Simulation summary

ZnRuBa2O6 (Fm-3m), +2% axial strain along [111] at fixed cross-section
functional: LDA
remark: not the ground state
net magnetic moment: 0.19 μB/atom

MnP-type PdSi (Pnma), -1% biaxial strain in the (001) plane
functional: GGA-PBEsol
lowest optical phonon at the zone centre (negative if imaginary): 98.55 cm⁻¹

Ti4AuSiN2 (P-6m2)
functional: PET-OMat-S (machine-learned potential)
remark: without LO-TO splitting
highest zone-center phonon frequency: 582 cm-1

AuCrS2 (R-3m), -2% biaxial strain in the (10-10) plane
functional: HSE
net magnetic moment: 0.00 μB/atom

BaTeS2 (P4mm)
functional: HSE
density of states within about 0.4 eV of the Fermi level: 0.081 states/eV per atom

ZnMg3SeTe3 (Cm)
functional: PET-OMat-S (machine-learned potential)
formation energy: -0.84 eV/atom

B2 CoGa (Pm-3m)
functional: HSE12
density of states within about 0.4 eV of the Fermi level: 0.278 states/eV per atom

PdTi5 (P4/mmm)
functional: GGA-PBEsol
lattice constant a: 2.896 Å
lattice constant c: 11.56 Å
density: 5.921 g/cm³
mean distance to the nearest neighbour: 2.790 Å

Hg4Mg2Se5Te (P3m1), constrained to the Mg2Cd4Se5Te lattice
functional: r²SCAN
remark: without LO-TO splitting
highest zone-center phonon frequency: 291 cm-1

Sn4S7O (P1)
functional: r²SCAN
mean electron effective mass: 0.40 m_e

Sc2Mn2RuSn (C2/m)
functional: GGA-PBEsol
density of states within about 0.4 eV of the Fermi level: 1.073 states/eV per atom
spin polarisation near the Fermi level: -61.85 %
highest zone-centre vibration of the computed cell: 269.2 cm⁻¹
largest spin moment on one atom: 2.221 μB
energy of mixing from Sc2Ru3Sn and Sc2Mn3Sn in the P-3m1 structure: -12.27 meV/atom

Cs2KRbAu2P2 (Pm)
functional: HSE
calculated band gap: 1.43 eV

InAl3Ag4Mg2Sr2 (Cm)
functional: PET-MAD-S 1.6 (machine-learned potential)
volume: 23.0 Å³/atom

Zr2SnS3Se3 (P3m1)
functional: vdW-DF3-opt2
mean electron effective mass: 0.44 m_e

Ga3CdRh2 (Fmmm)
functional: GGA-PBEsol
elastic Debye temperature: 321.5 K

Zr6Se3S (Amm2)
functional: rVV10
shear modulus (Hill average): 45.65 GPa
Young's modulus (Hill average): 111.4 GPa
highest zone-centre vibration of the computed cell: 275.3 cm⁻¹
energy of mixing from Zr3Se2 and Zr3S2 in the I4/mmm structure: 8.286 meV/atom
Poisson's ratio (Hill average): 0.220
longitudinal speed of sound in a polycrystal: 4.537 km/s

PdBaSiGe2 (I4mm)
functional: GGA-PBEsol
lowest optical phonon at the zone centre (negative if imaginary): 110.5 cm⁻¹
resistivity from phonons at 300 K (in the basal plane): 15.38 μΩ cm
resistivity from phonons at 300 K (along c): 26.43 μΩ cm
electron-phonon coupling constant λ: 0.427
electrons' mean free path at 300 K: 8.868 nm

Nb2W2Ta (I4/mmm)
functional: r²SCAN
phonon-limited resistivity at 300 K: 10.5 μΩ cm

Au8MnTiSc2 (I4/mmm)
functional: GGA-PBEsol
volume: 17.1 Å³/atom

GaSnAgF6 (P312), pressure: 15 GPa
functional: DD-r2SCANH
calculated smallest direct gap: 4.624 eV

gadolinium nickel borocarbide (I4/mmm)
functional: PET-OMat-S (machine-learned potential)
remark: without LO-TO splitting
highest zone-center phonon frequency: 1268 cm-1

GaZn2AlSr (Imm2)
functional: GGA-PBEsol
phonon-limited resistivity at 300 K: 12.8 μΩ cm

B19 PtMo
functional: PBEsol+SOC
density of states within about 0.2 eV of the Fermi level: 0.773 states/eV per atom
mean Fermi velocity: 3.457 10⁵ m/s

W6TiTa (Cmmm)
functional: r²SCAN
calculated band gap: 0.00 eV

Mn3Si2Al (Cmmm), constrained to the Mn3Ga2Al lattice
functional: HSE
remark: doubtful
lowest optical phonon at the zone centre (negative if imaginary): 107.1 cm⁻¹

ZnIn3AsTe4 (P1)
functional: HISS
transverse speed of sound in a polycrystal: 1.906 km/s
elastic Debye temperature: 197.5 K

Al2Cu3Ag (P3m1)
functional: GGA-PBEsol
phonon-limited resistivity at 300 K: 6.5 μΩ cm

Zn3Hg2CdS6 (P3m1)
functional: GGA-PBEsol
mean electron effective mass: 0.07 m_e

Lu2N (R-3m)
functional: HSE
volume: 18.8 Å³/atom

CoNb2 (I4/mmm)
functional: PET-OMat-S (machine-learned potential)
lowest optical phonon at the zone centre (negative if imaginary): 127.4 cm⁻¹

VScSi (P4/nmm)
functional: HSE
volume: 16.4 Å³/atom

digallium pentatelluride (C2/m)
functional: r2SCAN+D3(BJ)
mean electron effective mass: 0.42 m_e